Simulation summary

Cu₂GeS₄Sr (P3₂21) | r2SCAN | static dielectric constant 10.9
Ca2NiTiO6 (R-3) | r²SCAN+U | static dielectric constant 49.1
Ag₂BaS₂Se₂Sn (C2) | r²SCAN and r²SCAN+rVV10 | static dielectric constant 12.9
KBePO4 (Pna21) | r2SCAN | static dielectric constant 6.5